crystal & symmetry & system & method & remark & result \\
\hline
a-SiO$_{2}$/a-InGaZnO$_{4}$ stack & - & Si atom (bonded to 3 O at 1.55 to 1.56 Å; 5.0 Å from the defect's centre; 1.7 Å into the amorphous SiO2 from the interface) at an O vacancy with added H (charge +3; 1.2 Å into the amorphous InGaZnO4 from the interface) in a stack & r2SCAN ΔSCF on HSE06 geometries & atoms' shifts narrowly missed their lab check; one small model of the interface; includes a wider rearrangement of the stack; atoms move off their sites; the passivant doesn't stay bonded at the defect; a final state kept from drawing electrons into an empty level; the frozen core made Si's shifts 12% too large in test molecules & ΔBE(Si 2p) vs. the interior mean of defect-free amorphous SiO$_{2}$ 1.61 eV \\
gas-phase protolysis Si(CH3)3(N(CH3)2) + CH3OH → Si(CH3)2(N(CH3)2)(OCH3) + CH4 & - & - & ωB97X-D3(BJ) & - & Si–O internuclear separation for the new bond in the first-listed product 1.66 angstrom; Mayer bond order (MBO) of the newly formed Si–O bond in the first product 1.13; Hirshfeld stockholder charge on the first product's silicon atom 0.45 e; H-C bond length in the second product (bond formed by the reaction) 1.10 angstrom; Mayer bond order of the new H-C bond in the second product 1.00 \\
W(100) without adsorbates & - & one impact of a neutral 15 eV He atom, incident along the normal, on a line that passes 1.18 Å from W at the top and 1.37 Å from W 1.5 Å below the top, slab at 0 K & DFT (r2SCAN) & not checked against measurements; one trajectory, not a mean & lasting energy change (of the relaxed slab holding the He and whatever left it, at rest, over the untouched slab and the free projectile) 5.54 eV \\
uncovered (0001) face of cobalt & - & Cl atom (bonded to 3 Co of the surface; one of 3 alike) of reacted Si2Cl6 (split into Cl3Si2 (on Co) and 3 × Cl (on Co)), coverage 1.19 per nm² & r2SCAN on r2SCAN+rVV10 geometries & other products may be lower & ground-state Bader charge of Cl -0.53 e; Bader charge on Cl in the core-hole state, including the charge of the hole -0.04 e; adsorbate's uptake of Bader electrons in response to core ionisation (overstates the charge transfer) 0.68; initial-state ΔBE(Cl 2p3/2) range across like atoms (max − min) 0.27 eV \\
uncovered (111) face of copper & - & surface Cu atom (bonded to 9 Cu, and to N of the adsorbate; 0.1 Å above the adsorbate-free surface's top heavy atom; one of 2 alike) beside intact adsorbed NF2, coverage 1.14 per nm² & r2SCAN+rVV10 & - & smallest bonded Cu–Cu distance 2.48 angstrom; longest Cu–Cu bond length 2.64 angstrom; length of the Cu-N bond to the adsorbed species 1.95 angstrom \\
aqueous hydrolysis of the silicon model compound Si(SiH$_{3}$)F$_{2}$-SiH$_{3}$ at the Si-Si bond & - & 3 further explicit waters, in pure water, associative path & r2SCAN-D4/SMD//B3LYP-D4 & this method missed its lab check; the change with temperature is unreliable & log10 of the per-bond transition state theory rate in s⁻¹ at 80 °C in pure H2O 1.0; log10 of the per-bond transition state theory rate in s⁻¹ at 160 °C in pure H2O 1.6 \\
cleavage of the CoF$_{2}$–NH$_{2}$ bond in gas-phase CoF$_{2}$(NH$_{2}$) & - & - & B2GP-PLYP-D3(BJ)//ωB97X-D3(BJ) & not checked against measurements & BDE at 0 K 1.40 eV \\
polar o-phase (Pca21) ZrO$_{2}$ (101) film with 8 layers of metal ions and vacuum on both sides & - & polar axis c, with 2 H2O taken up on each face and 1 × (H⁺ taken off on the positive face and H⁺ added on the negative face) per 37 Å² cell & LDA on r2SCAN+rVV10 geometries & not checked against measurements; sensitive to the arrangement of H & vacuum level difference between the polar faces (positive minus negative) 0.91 eV \\
Pt(111) with 0.9 Cl per nm² on its terrace & - & etch step *PtCl + *Cl → PtCl2(g) (the Pt is an adatom, and takes Cl from the terrace), 1.07 nm² cell & r2SCAN+rVV10 & its electronic state is in doubt; the saddle may be that of another motion & ΔE$_{ZPE}$ for the activation barrier -0.01 eV \\
bare amorphous InGaZnO4 & - & N atom (in C6H15InN; bonded to 3 C and In) of reacted (3-dimethylaminopropyl)dimethylindium (split into C6H15InN (on O) and CH3 (on In)), coverage 0.86 per nm² & r2SCAN+rVV10 & one small patch, and a learned potential made the glass; other products may be lower & smallest bonded N–C distance 1.47 angstrom; distance from N to its farthest bonded C neighbor 1.48 angstrom; N-In bond distance 2.32 angstrom; height h above the top non-H atom of the adsorbate-free slab 0.8 angstrom \\
polar orthorhombic (Pca21) HfO2 with Ca on 3.12% of the cation sites and compensating vacancies on 1.56% of the O sites & - & (001) film at -1% biaxial strain, one quasi-random Hf31CaO63 cell, single domain, axis 1 the long one and 3 along the polarization as counted from fluorite & DFT-LDA & not checked against measurements & effective piezoelectric coefficient d$_{33}$,f of a clamped film along the film normal -2.70 pm/V \\
InPd$_{5}$As & #123 & r2SCAN structure & hybrid DFT (HSE06) & - & ballistic conductance per unit area across the (001) plane 0.250 ×10¹⁵ S/m²; ballistic conductance per unit area across the (100) plane 0.197 ×10¹⁵ S/m²; ballistic conductance per unit area across the (110) plane 0.208 ×10¹⁵ S/m²; ballistic conductance per unit area across the (101) plane 0.212 ×10¹⁵ S/m²; ballistic conductance per unit area across the (111) plane 0.208 ×10¹⁵ S/m² \\
Tm-doped tetragonal (P42/nmc) ZrO$_{2}$ with Tm on 12.5% of cation sites and compensating vacancies on 3.12% of O sites & - & stress-free, one quasi-random Zr28Tm4O62 cell & r2SCAN+rVV10 & not checked against measurements & Hill-averaged bulk modulus 190 GPa; polycrystalline shear modulus in the Hill approximation 76 GPa \\
surface dissociation step SiCl$_{2}$I$_{2}$* + * → SiClI$_{2}$* + Cl* on Ni/Si-terminated NiSi(111) & - & - & harmonic transition-state theory on r2SCAN+rVV10//rev-vdW-DF2 & the same calculation in rev-vdW-DF2 missed its lab check on barriers; a lower path, on which other bonds change too, may exist; only an estimate, as no saddle converged & log10 of the forward rate constant in s⁻¹ at 200 °C 6.8; log10 of the forward rate constant in s⁻¹ at 300 °C 7.8; log10 of the forward rate constant in s⁻¹ at 400 °C 8.4; log10 of the reverse rate constant in s⁻¹ at 300 °C, per site at unit coverages -8.7; log₁₀ of the surface reaction probability per collision from the gas phase at 300 °C -3.6 \\
amorphous HfO2 with 6.7 OH per nm² & - & reaction C5H13O2Si* + H2O → C5H14O3Si + H* at a full inhibitor layer of trimethoxy(propyl)silane (bound by Si(nPr)(OMe)3 + H* → SiC5H13O2* + CH4O; 2.5 per nm²), 1.19 nm² cell, gas at 10 Pa & transition-state theory on ωB97M-V//r2SCAN+rVV10 & r2SCAN+rVV10 missed its lab check on layers' densities and losses; a higher saddle may lie on the way; one patch of a glass that a learned potential made; the loss may only thin the layer; with estimated vibrations & log10 of the net rate per site in s⁻¹ at 150 °C, for this reaction in the absence of competing ones -10.4; log10 of the net rate per site in s⁻¹ at 250 °C, for this reaction in the absence of competing ones -8.4; log10 of the net rate per site in s⁻¹ at 350 °C, for this reaction in the absence of competing ones -7.0; log10 of the net rate per site in s⁻¹ at 450 °C, for this reaction in the absence of competing ones -5.9 \\
zinc-blende GaAs & F-43m & N on As's site next to a vacancy of As, charge 0, spin 1/2, about C1 symmetry, nucleus: As with 4 Ga at 2.44 to 2.56 Å, 2.56 Å from the atom with the most spin & DD-PBE0 on HSE06 geometries & this charge is never the stable one; the sign means little, as η is near 1 & C$_{Q}$(⁷⁵As) 29.2 MHz \\
gaseous AlMe(OH) & - & name: hydroxo(methyl)aluminium & ωB97M-V//ωB97X-D3(BJ) & not checked against measurements & ionisation energy (vertical) 7.32 eV; adiabatic ionisation energy 6.45 eV; EA (vertical) 0.84 eV; adiabatic electron affinity E$_{ea}$ 1.10 eV; VDE of the anion 1.31 eV \\
dissociative electron capture by gaseous BiOCl to give BiCl + O⁻ & - & - & CCSD(T)//ωB97X-D3(BJ) & not checked against measurements & thermochemical onset at 0 K 2.12 eV \\
K-doped Σ7 (321)[-111] symmetric tilt grain boundary in fcc Au & - & substituting for Au 1.4 Å from the boundary plane, one solute atom per 0.95 nm² & DFT (r2SCAN) & this method missed its lab check & E$_{seg}$ relative to a substitutional site in bulk Au (negative if bound) -0.93 eV \\
a-Ta$_{2}$O$_{5}$ (4.7 OH/nm²) & - & reaction O-H* + MoO2Cl2 → O-MoO2Cl* + HCl at a full inhibitor layer of butanethiol (bound by BuSH + OH* → C4H9S* + H2O; 3.1 per nm²), 1.27 nm² cell & r2SCAN+rVV10 & one patch of a glass that a learned potential made; the slab has a lower form & Bader charge of the reacting O atom at the transition state -1.19 e; Bader charge of the reacting H atom at the transition state 0.51 e; Bader charge of the reacting Mo atom at the transition state 2.57 e; Bader charge of the reacting Cl atom at the transition state -0.57 e \\
alpha-quartz SiO$_{2}$ & - & $\mathrm{F_{O}}$–$\mathrm{F_{i}}$, charge 0 & DFT (r2SCAN) & - & net Bader charge of one silicon atom located 0.6 Å from the centre of the defect 3.24 e; net Bader charge of one oxygen atom located 1.4 Å from the centre of the defect -1.61 e; net Bader charge of one oxygen atom located 1.6 Å from the centre of the defect -1.60 e; net Bader charge of one oxygen atom located 1.7 Å from the centre of the defect -1.61 e; net Bader charge of one silicon atom located 3.3 Å from the centre of the defect 3.24 e; net Bader charge of one oxygen atom located 3.4 Å from the centre of the defect -1.61 e \\
MeOH adsorbed on bare β-Si3N4(0001) & - & coverage 0.67 per nm², reacted: split into CH3O (on Si) and H (on N), 1 O-H bond opened & r2SCAN+rVV10 & the surface is metastable, as it has a lower form & adsorbate Bader charge (all original atoms) -0.42 e; vacuum level shift upon adsorption -0.28 eV \\
AlN(10-10) passivated with one NH$_{2}$ group on every outermost Al and one H atom on every outermost N & - & band of the Al-N stretch of NH2 bonded to Al (mixed with the motion of the slab's own bonds; 2 modes per cell) at the reacting site before the step N-H* + Hf(NEtMe)4 → N-Hf(NEtMe)3* + HNEtMe, 0.9 nm² cell & r2SCAN+rVV10 & - & lowest harmonic frequency in the band 711 cm⁻¹; harmonic vibrational frequency of the band's highest mode 717 cm⁻¹ \\
reaction Rh(CH2CHCH2)(CO)2(g) + 1/2 H2(g) → Rh(s) + CH3CHCH2(g) + 2 CO(g) & - & - & CCSD(T) with measured sublimation enthalpies & - & Δ$_{r}$H(298 K) -0.06 eV \\